Compound & Symmetry & Method & Largest local spin magnetic moment μ$_{spin}$ [μB] \\
\hline
RbCoAsO$_{4}$ & Pna2$_{1}$ & r2SCAN meta-GGA & 2.650 \\